First-principles data

[DFT-HSE06] ordered PbSe0.5S0.25Te0.25 (space group Cmmm) (remark: doubtful: the cell and its end members may not have kept one structure): energy of mixing ΔE_mix (reference states: Pb4Se3Te and Pb4S3Te, both in space group Cmmm) = -7.528 meV/atom